First-principles data

At the HSE level, BaLuPd2Ga2 (space group P-3m1) shows a volume of 23 Å³ per atom.
At the AM05 level, Hf2AgGa (space group Fm-3m) shows a lowest optical phonon at the zone centre (negative if imaginary) of 110.4 cm⁻¹.
At the GGA-PBEsol level, YIn5O9 (space group Cm) (remark: doubtful) shows a static dielectric constant of 21.
At the GGA-PBEsol level, RbAsS2 (space group Cc) (-1% equibiaxial strain in (010)) shows a static dielectric constant of 8.
At the PET-OMat-S (machine-learned potential) level, Ca2IrCuC (space group P4/mmm) shows a bulk modulus of 76 GPa.
At the r²SCAN level, Sc3Zn (space group I4/mmm) shows a resistivity times mean free path, ρλ (in the basal plane) of 15.79 10⁻¹⁶ Ω m² and a resistivity times mean free path, ρλ (along c) of 11.27 10⁻¹⁶ Ω m².
According to GGA-PBEsol, TiZrNi2 (space group Amm2) has a volume of 15 Å³ per atom.
According to MACE-MPA-0 (machine-learned potential), Ba3La4O9 (space group R-3) has an elastic constant C44 of 20.93 GPa, a Poisson's ratio (Hill average) of 0.346, a longitudinal speed of sound in a polycrystal of 4.726 km/s, a transverse speed of sound in a polycrystal of 2.293 km/s and an elastic Debye temperature of 281.6 K.